Crystal  System  Method  Remark  Result
V_O+2H near the interface of a-SiO$_{2}$ on a-InGaZnO$_{4}$ (model 2)  1.7 Å deep in a-SiO$_{2}$, measured from interface 1  HISS  one site in one model; includes a wider rearrangement of the stack; the passivant doesn't stay bonded at the defect; an unsure charge correction; its depth differs with its charge; not checked against measurements  passivation reaction energy (negative if exothermic) exchanging atoms with H2 molecules (Fermi level at mid-gap of amorphous InGaZnO4) -4.14 eV
defect complex of an oxygen vacancy and an added hydrogen atom near the a-HfO$_{2}$/a-In$_{3}$GaZn$_{2}$O$_{8}$ heterointerface  0.5 Å deep in a-In$_{3}$GaZn$_{2}$O$_{8}$, measured from interface 1  HSE06  one site in one model; a lower structure may be missing; the passivant doesn't stay bonded at the defect; not checked against measurements  passivation reaction energy (negative if exothermic) exchanging atoms with H2 molecules (Fermi level at mid-gap of amorphous In3GaZn2O8) -1.29 eV
Zn vacancy with added H near the interface of amorphous Al$_{2}$O$_{3}$ on amorphous InGaZn$_{4}$O$_{7}$  2.4 Å deep in a-InGaZn$_{4}$O$_{7}$, measured from interface 1  r2SCAN  one site in one model; includes a wider rearrangement of the stack; not checked against measurements  passivation reaction energy (negative if exothermic) exchanging atoms with H2 molecules (Fermi level at mid-gap of amorphous InGaZn4O7) -1.98 eV
missing O atom with 2 H atoms added, near the boundary of amorphous Al$_{2}$O$_{3}$ on amorphous In$_{3}$GaZn$_{2}$O$_{8}$  0.4 Å deep in a-Al$_{2}$O$_{3}$, measured from interface 1  r2SCAN  one site in one model; a lower structure may be missing; the passivant doesn't stay bonded at the defect; not checked against measurements  passivation reaction energy (negative if exothermic) exchanging atoms with H2 molecules (Fermi level at mid-gap of amorphous In3GaZn2O8) -1.99 eV
near-interfacial Ga-on-In defect (H added) in Al$_{2}$O$_{3}$ (amorphous) on In$_{2}$O$_{3}$(001) (bixbyite)  in bixbyite In$_{2}$O$_{3}$, 3.7 Å from interface 1  r2SCAN  one site in one model; not checked against measurements  passivation reaction energy (negative if exothermic) exchanging atoms with H2 molecules (Fermi level at mid-gap of bixbyite In2O3) -1.21 eV
Sn_Ga with added H near the a-HfO$_{2}$/a-InGaZnO$_{4}$ interface  6.2 Å deep in a-InGaZnO$_{4}$, measured from interface 1  HSE06  one site in one model; not checked against measurements  passivation reaction energy (negative if exothermic) exchanging atoms with H2 molecules (Fermi level at mid-gap of amorphous InGaZnO4) -1.61 eV
defect complex of an oxygen vacancy and an added hydrogen atom near the a-Al$_{2}$O$_{3}$/a-InGaZnO$_{4}$ heterointerface  1.6 Å deep in a-InGaZnO$_{4}$, measured from interface 2  HSE06  one site in one model; includes a wider rearrangement of the stack; a lower structure may be missing; the passivant doesn't stay bonded at the defect; an unsure charge correction; its depth differs with its charge; not checked against measurements  passivation reaction energy (negative if exothermic) exchanging atoms with H2 molecules (Fermi level at mid-gap of amorphous InGaZnO4) -1.76 eV
O dangling bond (back-bonded to two Al atoms) with added H near the amorphous Al$_{2}$O$_{3}$/monolayer MoS$_{2}$ interface  0.9 Å deep in a-Al$_{2}$O$_{3}$, measured from interface 2  r²SCAN+rVV10  one site in one model; a lower structure may be missing; not checked against measurements  passivation reaction energy (negative if exothermic) exchanging atoms with H2 molecules (Fermi level at mid-gap of monolayer MoS2) -1.18 eV
missing O atom with 2 H atoms added, near the boundary of amorphous Al$_{2}$O$_{3}$ on amorphous InGa$_{3}$Zn$_{2}$O$_{8}$  4.9 Å deep in a-InGa$_{3}$Zn$_{2}$O$_{8}$, measured from interface 1  r2SCAN  one site in one model; a lower structure may be missing; the passivant doesn't stay bonded at the defect; a nearby site is lower; a lower state of another sort isn't counted; includes a wider rearrangement of the stack; an unsure charge correction; not checked against measurements  passivation reaction energy (negative if exothermic) exchanging atoms with H2 molecules (Fermi level at mid-gap of amorphous InGa3Zn2O8) -2.72 eV
defect complex of an oxygen vacancy and an added hydrogen atom near the a-HfO$_{2}$/a-InGaZn$_{4}$O$_{7}$ heterointerface  6.7 Å deep in a-InGaZn$_{4}$O$_{7}$, measured from interface 1  HISS  one site in one model; a lower structure may be missing; the passivant doesn't stay bonded at the defect; includes a wider rearrangement of the stack; its depth differs with its charge; not checked against measurements  passivation reaction energy (negative if exothermic) exchanging atoms with H2 molecules (Fermi level at mid-gap of amorphous InGaZn4O7) -1.72 eV
interface between SiO$_{2}$ and Si(001) in model 3  Si dangling bond (backed by three Si, a model of the Pb1 centre) with added H near the interface, at a depth of 1.1 Å in the Si from interface 1  r2SCAN  one site in one model; a lower structure may be missing; the same calculation in HSE06 missed its lab check  passivation reaction energy (negative if exothermic) exchanging atoms with H2 molecules (Fermi level at mid-gap of Si) -0.99 eV
Si_In with added H near the a-HfO$_{2}$/a-In$_{2}$O$_{3}$ interface  3.1 Å deep in a-In$_{2}$O$_{3}$, measured from interface 1  r2SCAN  one site in one model; includes a wider rearrangement of the stack; not checked against measurements  passivation reaction energy (negative if exothermic) exchanging atoms with H2 molecules (Fermi level at mid-gap of amorphous In2O3) -1.85 eV
V_O + 2 H near the m-HfO$_{2}$(001)/a-SiO$_{2}$ interface  0.5 Å from interface 2 in m-HfO$_{2}$  r2SCAN  one site in one model; includes a wider rearrangement of the stack; not checked against measurements  passivation reaction energy (negative if exothermic) exchanging atoms with H2 molecules (Fermi level at mid-gap of monoclinic HfO2) -1.52 eV
•Si≡C3 center with H added close to the interface of SiO$_{2}$ with (11$\bar{2}$0)-oriented 4H-SiC  interface 1, 0.8 Å inside the 4H-SiC  HISS  one site in one model; a lower structure may be missing; the same calculation in HSE06 missed its lab check  passivation reaction energy (negative if exothermic) exchanging atoms with H2 molecules (Fermi level at mid-gap of 4H-SiC) -1.68 eV
a Ga dangling bond (backed by three As) with added H near the interface of HfO2 on GaAs(110)  0.9 Å into the GaAs from interface 2, the lower (110) face of GaAs against HfO2  r2SCAN  one site in one model; a lower structure may be missing; not checked against measurements  passivation reaction energy (negative if exothermic) exchanging atoms with H2 molecules (Fermi level at mid-gap of GaAs) -0.38 eV
Si dangling bond (backed by three O) with added H near the interface of SiO2 on Si0.75Ge0.25(110) strained to Si  4.3 Å deep in a-SiO$_{2}$, measured from interface 2  r2SCAN  one site in one model; a lower structure may be missing; the same calculation in HSE06 missed its lab check  passivation reaction energy (negative if exothermic) exchanging atoms with H2 molecules (Fermi level at mid-gap of Si0.75Ge0.25) -1.90 eV
dangling bond on a Ge atom back-bonded to three Ge atoms, with H added, near the interface between Al$_{2}$O$_{3}$ and Ge(001)  0.5 Å deep in Ge, interface 2, bottom Ge(001)/Al$_{2}$O$_{3}$ interface  HSE06  one site in one model; a lower structure may be missing; not checked against measurements  passivation reaction energy (negative if exothermic) exchanging atoms with H2 molecules (Fermi level at mid-gap of Ge) -0.45 eV